| Formula | Space group | Case | Functional | Volume per atom [Å3/atom] |
|---|---|---|---|---|
| Ti6Ni7Ga16 | Fm-3m | at 6 GPa | GGA-PBEsol | 13.3 |
| Ge<sub>2</sub>SbAlTe<sub>5</sub> | P3m1 | P3m1-ordered, unlike-pair fraction 20% | rev-vdW-DF2 | 28.4 |